DFT results

[LAK on r2SCAN geometries] low-density amorphous InGaZnO4 (4.75 g/cm³), O atom (bonded to 3 Ga; to 2 Ga and 1 Zn without the defect; 3.89 Å from the defect) at interstitial H (charge +1; as a hydroxyl; nearest metals Zn at 2.4 Å, Zn at 2.4 Å, Ga at 2.7 Å, In at 2.9 Å and Zn at 3.4 Å) (remark: such values missed their lab check; a learned potential made the glass; the sign means little, as η is near 1): NQCC C_Q for ¹⁷O = -4.81 MHz
[r2SCAN+rVV10] freestanding (110)-oriented HfO2 thin film 8 cation layers thick, cut from the ferroelectric orthorhombic Pca2_1 phase, polar direction c, strained +3% along both in-plane directions, no surface passivation (remark: not checked against measurements): mean d(M–O_2c) at the surface = 2.00 angstrom, avg. Bader charge of surface O (CN = 2) = -1.25 e, mean d(M–O_3c) at the surface = 2.13 angstrom, avg. Bader charge of surface O (CN = 3) = -1.32 e
[transition-state theory on rev-vdW-DF2//r2SCAN+rVV10] amorphous TiO2 with 4.1 OH/nm², reaction O-H* + RuCpEt(CO)2 → O-RuEt(CO)2* + CpH (RuCpEt(CO)2 = dicarbonyl(cyclopentadienyl)(ethyl)ruthenium), 1.46 nm² surface unit cell, gas-phase pressure of 10 Pa (remark: this method missed its lab check on sticking probabilities; a higher saddle may lie on the way; one patch of a glass that a learned potential made; with estimated vibrations): log10 of the first-order rate constant for reaction of the adsorbed species, in s⁻¹, at 250 °C = 1.7
[r2SCAN+rVV10] (benzene)(1,3-cyclohexadiene)ruthenium adsorbed on bare Ru(0001), non-dissociative adsorption, θ = 0.99 nm⁻² (remark: partly dissociated, with a bond stretched by over 18%; at best metastable, as a reacted form is lower in r2SCAN+rVV10): net QTAIM charge of the adsorbate = -0.58 e, Δφ upon adsorption = -1.56 eV